- OH- and H-passivated Ge(100)-2×1 (one of each per dimer, OH lining one side of the row and H the other), C atom (in C2H5; bonded to 3 H and C) of reacted ZnEt2 (split into C2H6OZn (with OH from the slab, on O) and C2H5 (on Ge)), adsorbed at an areal density of 0.78/nm²: r²SCAN ΔSCF on r²SCAN+rVV10 geometries (remark: not checked against measurements; other products may be lower) shift in C 1s core-electron binding energy from that of C bonded to 3 H and C in gas-phase ZnEt2 -1.18 eV, initial-state part of the C 1s shift (relative to C bonded to 3 H and C in gaseous ZnEt2) 0.44 eV, screening part of the C 1s XPS binding-energy shift relative to C bonded to 3 H and one C in gas-phase DEZ -1.62 eV
- bare Ru(0001), C atom (bonded to 2 H and 2 C; one of 2 alike) of intact adsorbed BuOH, coverage 0.99 per nm²: r²SCAN ΔSCF on r²SCAN+rVV10 geometries (remark: not checked against measurements) core-level C 1s binding-energy shift (relative to C bonded to 2 H and 2 C in gaseous BuOH, a mean over 2 such atoms, after adding the adsorbate-free surface's work function) -0.76 eV, initial-state part of the C 1s shift (relative to C bonded to 2 H and 2 C in gaseous BuOH, a mean over 2 such atoms, after adding the adsorbate-free surface's work function) 1.50 eV, final-state (screening) part of the C 1s shift (relative to C bonded to 2 H and 2 C in gaseous BuOH, a mean over 2 such atoms, after adding the adsorbate-free surface's work function) -2.26 eV
- uncovered (111) face of copper, C atom (bonded to 3 H and C; one of 6 alike) of intact adsorbed SiH2(NHtBu)2, adsorbed at an areal density of 0.67/nm²: r²SCAN ΔSCF on r²SCAN+rVV10 geometries (remark: not checked against measurements; the hole is probably overscreened in this small cell; a charge-transfer final state, so the main line may lie higher) core-level C 1s binding-energy shift (relative to C bonded to 3 H and C in gaseous SiH2(NHtBu)2, after adding the adsorbate-free surface's work function) 0.11 eV, final-state (screening) part of the C 1s shift (relative to C bonded to 3 H and C in gaseous SiH2(NHtBu)2, after adding the adsorbate-free surface's work function) -1.13 eV
- a-Al₂O₃ functionalized with OH at 7.2 groups/nm², C atom (bonded to H, 2 C and Ru; one of 5 alike) of intact adsorbed RuCpEt(CO)2, adsorbed at an areal density of 0.90/nm²: r²SCAN ΔSCF on r²SCAN+rVV10 geometries (remark: not checked against measurements; one small patch, and a learned potential made the glass; the surface is metastable, as it has a lower form) core-level C 1s binding-energy shift (relative to C bonded to H, 2 C and Ru in gaseous RuCpEt(CO)2) -0.45 eV, initial-state part of the C 1s shift (relative to C bonded to H, 2 C and Ru in gaseous RuCpEt(CO)2) 0.28 eV
- bare Ta(110), C atom (in C8H13Pt; bonded to H and 2 C, and to 3 Ta of the surface) of reacted Pt(MeCp)Me3 (split into C8H13Pt (on Ta) and CH3 (on Ta)), coverage 0.81 per nm²: PBEsol ΔSCF on r²SCAN+rVV10 geometries (remark: not checked against measurements; other products may be lower) core-level C 1s binding-energy shift (relative to C bonded to H, 2 C and Pt in gaseous Pt(MeCp)Me3, a mean over 2 such atoms, after adding the adsorbate-free surface's work function) -1.09 eV
- fluorinated (1̄11) facet of m-HfO₂ (θ_F = 18.3 nm⁻²), C atom (bonded to 3 H and C; one of 2 alike) of intact adsorbed acetone, adsorbed at an areal density of 0.76/nm²: r²SCAN ΔSCF on r²SCAN+rVV10 geometries (remark: not checked against measurements; the surface is metastable, as it has a lower form; a bond of the surface opens) C 1s binding energy shift vs. C bonded to 3 H and C in gas-phase propan-2-one 0.53 eV, initial-state part of the C 1s shift (relative to C bonded to 3 H and C in gaseous acetone) 1.63 eV, final-state (screening) part of the C 1s shift (relative to C bonded to 3 H and C in gaseous acetone) -1.10 eV
- OH-terminated α-cristobalite SiO₂(101) bearing 4.9 single Si–OH groups per square nanometer, C atom (in a molecule with no bond to the surface; bonded to H, 2 C and Co; one of 5 alike) of intact adsorbed CoCp(CO)2, adsorbed at an areal density of 0.61/nm²: PBEsol ΔSCF on r²SCAN+rVV10 geometries (remark: not checked against measurements) core-level C 1s binding-energy shift (relative to C bonded to H, 2 C and Co in gaseous CoCp(CO)2) 0.02 eV
- hydroxylated monoclinic ZrO₂ (1̄11) facet with 4.5 μ-OH groups per nm², C atom (in C4H11N2Zr; bonded to 2 H, N and Zr, and to Zr of the surface) of the adsorbed product of the step O-Zr(NMe2)3* → O-Zr(NMe2)(NMeCH2)* + HNMe2 (earlier: Zr(NMe2)4 binds at O-H and loses NMe2 as HNMe2), adsorbed at an areal density of 0.75/nm²: r²SCAN ΔSCF on r²SCAN+rVV10 geometries (remark: not checked against measurements; the product may have lower forms) ΔBE C 1s vs. isolated Zr(NMe2)4 molecule (C bonded to 3 H and N, 8-atom average) -2.38 eV, initial-state part of the C 1s shift (relative to C bonded to 3 H and N in gaseous Zr(NMe2)4, a mean over 8 such atoms) -0.34 eV, final-state (screening) part of the C 1s shift relative to C bonded to 3 H and N in gaseous Zr(NMe2)4, a mean over 8 such atoms -2.04 eV
- Si(100)-(2×1), with one Cl on each dimer atom, C atom (bonded to 2 H and 2 C; one of 2 alike) of intact adsorbed BuNH2, coverage 0.85 per nm²: r²SCAN ΔSCF on r²SCAN+rVV10 geometries (remark: not checked against measurements) core-level C 1s binding-energy shift (relative to C bonded to 2 H and 2 C in gaseous BuNH2, a mean over 2 such atoms) 0.35 eV, initial-state part of the C 1s shift (relative to C bonded to 2 H and 2 C in gaseous BuNH2, a mean over 2 such atoms) 1.36 eV, final-state (screening) part of the C 1s shift (relative to C bonded to 2 H and 2 C in gaseous BuNH2, a mean over 2 such atoms) -1.01 eV
- bare β-Si3N4(0001), C atom (in C6H18N3Ti; bonded to 3 H and N; one of 6 alike) of reacted Ti(NMe2)4 (split into C6H18N3Ti (on N and Si) and C2H6N (on Si)), coverage 0.67 per nm²: HSE06 ΔSCF on r²SCAN+rVV10 geometries (remark: not checked against measurements; the surface is metastable, as it has a lower form; other products may be lower) C 1s BE shift, ref. C bonded to 3 H and N in gaseous Ti(NMe2)4, averaged over 8 such atoms 0.28 eV
- SiO2 on 4H-SiC(1-100), C atom (bonded to 1 C at 1.55 Å and 3 Si at 1.89 to 1.94 Å; bonded to the added C; 1.3 Å into the 4H-SiC from the interface) at C on Si's site (charge -1; spin moment 1 μB; 2.3 Å into the 4H-SiC from the interface) in a stack: PBEsol ΔSCF on HSE06 geometries (remark: atoms' shifts narrowly missed their lab check; one small model of the interface; the mean of any spin-split line) ΔBE(C 1s) vs. the interior average of defect-free 4H-SiC 0.23 eV
- pristine AlN(101̄0), C atom (in C2H6N; bonded to 3 H and N; C-N 1.42 Å) of reacted W(NtBu)2(NMe2)2 (split into C10H24N3W (on Al and N) and C2H6N (on Al)), adsorbed at an areal density of 0.59/nm²: PBEsol ΔSCF on r²SCAN+rVV10 geometries (remark: not checked against measurements; other products may be lower) shift in C 1s binding energy relative to C bonded to 3 H and N in gaseous BTBMW -0.35 eV
- pristine CoSi₂(111) terminated by a complete Si–Co–Si triple layer, C atom (bonded to H and 2 C, and to Si of the surface; one of 2 alike) of intact adsorbed CpH, adsorbed at an areal density of 0.91/nm²: PBEsol ΔSCF on r²SCAN+rVV10 geometries (remark: not checked against measurements) core-level C 1s binding-energy shift (relative to C bonded to H and 2 C in gaseous CpH, C-C 1.35 to 1.49 Å, after adding the adsorbate-free surface's work function) -1.01 eV
- unterminated 4H-SiC(112̄0) surface, C atom (bonded to O and 2 C, and to C of the surface; one of 2 alike) of intact adsorbed acetylacetone (enol), adsorbed at an areal density of 0.93/nm²: r²SCAN ΔSCF on r²SCAN+rVV10 geometries (remark: not checked against measurements; at best metastable, as a reacted form is lower) carbon 1s core-level binding-energy shift relative to C bonded to O and 2 C in gaseous Hacac, C-O 1.25 Å, C-C 1.43 to 1.50 Å -1.03 eV, initial-state part of the C 1s shift (relative to C bonded to O and 2 C in gaseous Hacac, C-O 1.25 Å, C-C 1.43 to 1.50 Å) 0.90 eV, final-state (screening) part of the C 1s shift (relative to C bonded to O and 2 C in gaseous Hacac, C-O 1.25 Å, C-C 1.43 to 1.50 Å) -1.93 eV
- uncovered (110) face of molybdenum, C atom (bonded to H and 2 C, and to 2 Mo of the surface; one of 2 alike) of intact adsorbed (benzene)(1,3-cyclohexadiene)ruthenium, adsorbed at an areal density of 0.89/nm²: PBEsol ΔSCF on r²SCAN+rVV10 geometries (remark: not checked against measurements; partly dissociated, with a bond stretched by over 18%) core-level C 1s binding-energy shift (relative to C bonded to H, 2 C and Ru in gaseous Ru(C6H6)(chd), a weighted mean over 7 such atoms, after adding the adsorbate-free surface's work function) -0.66 eV
- hydroxylated anatase TiO2(001), with 4.7 terminal OH per nm², C atom (in C4H8O; bonded to 3 H and C) of reacted butanal (turned into C4H9O2 (with OH from the slab, on Ti)), coverage 0.78 per nm²: r²SCAN ΔSCF on r²SCAN+rVV10 geometries (remark: not checked against measurements; the real surface's full reconstruction is left out; other products may be lower) core-level C 1s binding-energy shift (relative to C bonded to 3 H and C in gaseous butanal) -0.81 eV, initial-state part of the C 1s shift (relative to C bonded to 3 H and C in gaseous butanal) 0.20 eV, final-state (screening) part of the C 1s shift (relative to C bonded to 3 H and C in gaseous butanal) -1.01 eV